Within PBE0-D3(BJ)//ωB97X-D3(BJ), the gas-phase dissociative ionization e⁻ + Mo(CO)5(SMe2) → Mo(CO)5 + Me2S⁺ + 2 e⁻ (remark: not checked against measurements) is found to have a thermochemical threshold Eth(0 K) of 9.86 eV.

Within ωB97M-V//ωB97X-D3(BJ), the gas-phase dissociative ionization e⁻ + CoCp(PMe3) → CoCp⁺ + PMe3 + 2 e⁻ (remark: not checked against measurements) is found to have a thermochemical threshold Eth(0 K) of 8.59 eV.

Within PBE0-D3(BJ)//ωB97X-D3(BJ), electron ionization of gaseous LaCl3(CO) with neutral loss of LaCl3 to leave CO⁺ and 2 free electrons (remark: not checked against measurements) is found to have a thermochemical threshold Eth(0 K) of 14.46 eV.

Within B2GP-PLYP-D3(BJ)//ωB97X-D3(BJ), the gas-phase ion-pair formation e⁻ + Te(NEtMe)2 → Te(NEtMe)⁻ + NEtMe⁺ (rearranged) + e⁻ (remark: not checked against measurements) is found to have a thermochemical threshold Eth(0 K) of 5.33 eV.

Within PBE0-D3(BJ)//ωB97X-D3(BJ), the gas-phase dissociative ionization e⁻ + Sb(NEtMe)2(OH) → Sb(NEtMe)2 + OH⁺ + 2 e⁻ (remark: not checked against measurements) is found to have a thermochemical threshold Eth(0 K) of 16.48 eV.

Within CCSD(T)//ωB97X-D3(BJ), the gas-phase dissociative ionization e⁻ + MoO2(OiPr) → MoO2⁺ + OiPr + 2 e⁻ (remark: not checked against measurements; some of this molecule's thresholds have a large triples correction) is found to have a thermochemical threshold Eth(0 K) of 13.18 eV.

the gas-phase ion-pair formation e⁻ + GaMe2(iPr-amd) → GaMe2⁺ + iPr-amd⁻ + e⁻ (iPr-amd: N,N'-diisopropylacetamidinato) was studied in ωB97M-V//ωB97X-D3(BJ) (remark: not checked against measurements), where its thermochemical threshold Eth(0 K) equals 8.27 eV.

Within CCSD(T)//ωB97X-D3(BJ), the gas-phase ion-pair formation e⁻ + B(CH2Ph)Cl2 → BCl2⁻ + CH2Ph⁺ + e⁻ (remark: not checked against measurements) is found to have a thermochemical threshold Eth(0 K) of 9.75 eV.

the gas-phase ion-pair formation e⁻ + AsCl2(NiPr2) → AsCl2⁻ + NiPr2⁺ (rearranged) + e⁻ was studied in PBE0-D3(BJ)//ωB97X-D3(BJ) (remark: not checked against measurements; a ground state's spin is unsure), where its thermochemical threshold Eth(0 K) equals 5.43 eV.

the gas-phase dissociative ionization e⁻ + Pt(OH)(hfac) → Pt(hfac)⁺ + OH + 2 e⁻ (hfac: hexafluoroacetylacetonato) was studied in ωB97M-V//ωB97X-D3(BJ) (remark: not checked against measurements), where its thermochemical threshold Eth(0 K) equals 11.59 eV.

the gas-phase dissociative ionization e⁻ + CoEt(CO)4 → CoEt(CO)3 + CO⁺ + 2 e⁻ was studied in ωB97M-V//ωB97X-D3(BJ) (remark: not checked against measurements), where its thermochemical threshold Eth(0 K) equals 15.07 eV.

the dissociation of an isolated MoCl4Br molecule into MoCl4 and Br⁻ upon capture of a free electron was studied in CCSD(T)//ωB97X-D3(BJ) (remark: not checked against measurements; some of this molecule's thresholds have a large triples correction), where its thermochemical threshold Eth(0 K) equals -1.99 eV.

the gas-phase dissociative ionization e⁻ + CoCp(C2H4) → Co(C2H4) + Cp⁺ + 2 e⁻ was studied in CCSD(T)//ωB97X-D3(BJ) (remark: not checked against measurements; spin-contaminated; a ground state's spin is unsure), where its thermochemical threshold Eth(0 K) equals 12.71 eV.

the gas-phase dissociative electron attachment e⁻ + MoCp(NH2)2 → Mo(NH2)2⁻ + Cp was studied in CCSD(T)//ωB97X-D3(BJ) (remark: not checked against measurements; a ground state's spin is unsure), where its thermochemical threshold Eth(0 K) equals 2.93 eV.

Within PBE0-D3(BJ)//ωB97X-D3(BJ), the gas-phase dissociative ionization e⁻ + InMe(NMe2)2 → InMe(NMe2) + NMe2⁺ (rearranged) + 2 e⁻ (remark: not checked against measurements) is found to have a thermochemical threshold Eth(0 K) of 8.20 eV.

Within CCSD(T)//ωB97X-D3(BJ), the gas-phase dissociative ionization e⁻ + Se(NH2)(NHtBu) → Se(NH2) + NHtBu⁺ (rearranged) + 2 e⁻ (remark: not checked against measurements) is found to have a thermochemical threshold Eth(0 K) of 7.28 eV.

the gas-phase ion-pair formation e⁻ + ScCl2(OSiMe3) → ScCl2⁺ + OSiMe3⁻ + e⁻ was studied in ωB97M-V//ωB97X-D3(BJ) (remark: not checked against measurements), where its thermochemical threshold Eth(0 K) equals 10.03 eV.

the gas-phase dissociative electron attachment e⁻ + Co(CO)2(NO)(PMe3) → Co(CO)2(PMe3)⁻ + NO was studied in r2SCAN-D4//ωB97X-D3(BJ) (remark: not checked against measurements; the double hybrid and the other functionals disagree), where its thermochemical threshold Eth(0 K) equals 1.67 eV.

Within B2GP-PLYP-D3(BJ)//ωB97X-D3(BJ), the gas-phase dissociative ionization e⁻ + La(OEt)3 → La(OEt)2⁺ + OEt + 2 e⁻ (remark: not checked against measurements; a structure keeps a stray imaginary mode) is found to have a thermochemical threshold Eth(0 K) of 9.35 eV.

Within CCSD(T)//ωB97X-D3(BJ), the gas-phase dissociative electron attachment e⁻ + BCl2(dmae) → BCl2 + dmae⁻ (dmae: 2-dimethylaminoethoxo) (remark: not checked against measurements) is found to have a thermochemical threshold Eth(0 K) of 4.67 eV.

Within PBE0-D3(BJ)//ωB97X-D3(BJ), the gas-phase dissociative ionization e⁻ + Hf(SMe)4 → Hf(SMe)3 + SMe⁺ (rearranged) + 2 e⁻ (remark: not checked against measurements) is found to have a thermochemical threshold Eth(0 K) of 11.95 eV.

the gas-phase dissociative ionization e⁻ + Fe(CO)4(N2) → Fe(CO)3(N2)⁺ + CO + 2 e⁻ was studied in ωB97M-V//ωB97X-D3(BJ) (remark: far from the other functionals; the double hybrid and the other functionals disagree; a ground state's spin is unsure), where its thermochemical threshold Eth(0 K) equals 7.59 eV.

Within CCSD(T)//ωB97X-D3(BJ), the electron-induced loss of a singly charged fluorine cation from gas-phase ZrF4(CO) leaving neutral ZrF3(CO) and 2 free electrons (remark: not checked against measurements) is found to have a thermochemical threshold Eth(0 K) of 23.98 eV.

the gas-phase dissociative ionization e⁻ + YCl2(OSiMe3) → YCl2⁺ + OSiMe3 + 2 e⁻ was studied in ωB97M-V//ωB97X-D3(BJ) (remark: not checked against measurements), where its thermochemical threshold Eth(0 K) equals 12.40 eV.